Task: estimate the r2SCAN-D4//PBE0-D3(BJ) result for the gas-phase reaction AlF3(NMe3) → AlF3 + NMe3 (remark: this method missed its lab check).
Answer: bond dissociation enthalpy, ΔH_298 192.9 kJ/mol

Task: estimate the ωB97M(2)//PBE0-D3(BJ) result for the gas-phase reaction GeH2(NCMe) → GeH2 + MeCN (NCMe: acetonitrile) (remark: not checked against measurements).
Answer: bond dissociation enthalpy, ΔH_298 65.2 kJ/mol